CoFeMn (No. 107) by MACE-MPA-0 (machine-learned potential) → lowest optical phonon at the zone centre (negative if imaginary) 129.5 cm⁻¹